DFT results

## wurtzite AlN in P63mc, B on Al's site next to C on N's site, charge 0, spin 1/2, about C1 symmetry, nucleus: Al with 3 N at 1.87 to 1.90 Å and 1 C at 2.00 Å, 2.0 Å from the atom with the most spin
PBEsol on HSE06 geometries results
aluminum-27 nuclear quadrupole coupling eQV_zz/h: 4.19 MHz
N↑ − N↓ in the atom's Voronoi cell: 0.012 electrons